Calculated properties

Formula  System  Theory  Remark  Result
a-InGaZnO (In:Ga:Zn = 1:1:2)  O atom (bonded to 1 In, 1 Ga and 1 Zn; 3.86 Å from the defect) at interstitial H (charge +1; as a hydroxyl; nearest metals Ga at 2.4 Å, Zn at 2.5 Å, Ga at 3.2 Å, In at 3.3 Å and In at 3.6 Å)  r²SCAN  such values missed their lab check; a learned potential made the glass  ¹⁷O C_Q 5.10 MHz; quadrupole asymmetry parameter η 0.39
the reaction Ni(PF3)4(g) → Ni(s) + 4 PF3(g)  -  rev-vdW-DF2  this method missed its lab check, putting depositions too far uphill  electronic reaction energy ΔEr 1.91 eV; ΔrG at 200 °C, pi = 1 bar for every gas -0.60 eV; ΔrG at 300 °C, pi = 1 bar for every gas -1.07 eV; ΔrG at 400 °C, pi = 1 bar for every gas -1.52 eV
a-InGaZnO (In:Ga:Zn = 2:1:3)  O atom (bonded to 1 In, 1 Ga and 2 Zn; 3.90 Å from the defect) at interstitial H (charge -1; as a hydroxyl; nearest metals Zn at 2.4 Å, Zn at 2.5 Å, In at 2.6 Å, In at 2.6 Å and In at 2.7 Å)  r²SCAN  not checked against measurements; a learned potential made the glass; metals trap two of the electrons, and in HSE06 such forms are almost never as stable as charge +1; includes a lasting rearrangement of the glass; without the cell's charged background, about 0.2 eV higher per unit of positive charge; with the core hole its sign may differ  initial-state O 1s core-level binding energy shift relative to the O average in the defect-free film 0.41 eV; ΔEB(O 1s, initial state) with respect to the same site in the defect-free cell 0.11 eV
NiSi (MnP-type), (101) twin boundary, P on Ni site  area per solute atom of 1.01 nm²  RPBE  not checked against measurements; the solute relaxes over 1 Å off that site  impurity segregation energy at the most favourable site with respect to a substitutional lattice site in bulk NiSi (negative = exothermic) -1.64 eV
Ni substituting for W at the Σ9 (114)[1-10] symmetric tilt grain boundary in bcc W  one nickel atom for every 0.21 nm² of grain boundary, elongated normal to it at 0 K with transverse dimensions constrained, 34-site bicrystal of least width 4.5 Å, boundaries separated by 13 Å, strain based on the clean bicrystal's length, positive values tensile  RPBE  -  normal stress at 0% elongation 9.7 GPa; normal stress at 3% elongation 17.8 GPa; normal stress at 6% elongation 23.9 GPa; normal stress at 7.5% elongation 26.0 GPa; normal stress at 8.25% elongation 26.5 GPa; normal stress at 9% elongation 20.6 GPa
aqueous oxidation of the Si-Si bond of Si(SiH3)(OH)2-SiH3 (a cluster model of silicon) by H2O2 with H3O⁺  +3 explicit H2O, [preassociated etchant] = 1 M, stepwise oxidation  r²SCAN-D4/SMD//B3LYP-D4  this method missed its lab check  Gibbs free energy of the reactant complex relative to the separated reactants at 25 °C 1.3 kJ/mol; G(adduct intermediate) − G(separated reactants) at 25 °C 48.4 kJ/mol; relative free energy ΔG of transition state 2 (3 H transfers accompanying Si–O formation and rupture of Si–Si and O–O) at 25 °C with the separated reactants taken as zero 50.7 kJ/mol; Gibbs free energy of the product complex relative to the separated reactants at 25 °C -534.1 kJ/mol
Rh_6 on clean TiC(100)  lowest-energy isomer identified, without surface reaction  GGA-PBEsol  the same calculation in r2SCAN+rVV10 missed its lab check; a larger cell may hold a lower, longer shape  cluster binding energy per atom vs. separated adatoms on the surface (positive = bound) 0.78 eV; formation energy per atom with respect to bulk metal 0.83 eV; Eb = (E_slab + n E_atom − E_cluster/slab)/n 5.85 eV
initially bare Ag(111), after adsorbing 10.4 I per nm²  reaction HI(g) → I(surface) + 1/2 H2(g), 0.86 nm² cell  rev-vdW-DF2//r²SCAN+rVV10  r2SCAN+rVV10 missed its lab check; a rebuilt layer, which a real surface needn't reach  coverage-averaged reaction energy, 0 → this coverage -0.99 eV